Calculated properties

We ran DFT-r2SCAN on CoNi3Al4 (Im-3m) (remark: doubtful: it includes the strain energy of another functional's geometry) and found that its energy of mixing from NiAl and CoAl in the Pm-3m structure is -5.719 meV/atom.